1. niccolite (AsNi): r²SCAN (remark: the lattice has imaginary phonons at 295 K in one or more functionals) lattice parameter along the a axis 3.603 Å, length of lattice vector c 5.011 Å; vs measured: a = 3.618, c = 5.034 Å (niccolite, 298 K, X-ray diffraction)